Computed values

We ran DD-PBE0 on HSE06 geometries on a N_{O}-Si_{Hf} pair in monoclinic HfO2 (space group P2_1/c, no. 14) (charge +2, spin 1/2, on the O site with 3 Hf at a mean 2.08 Å, about C1 symmetry, nucleus: Hf with 7 O at 2.03 to 2.28 Å, 4.37 Å from the atom with the most spin) (remark: the isotropic part lacks core polarization) and found that its A_iso(¹⁷⁷Hf) is 5.67 MHz and its axial hyperfine constant b of hafnium-177 with A∥ = a + 2b is 0.61 MHz.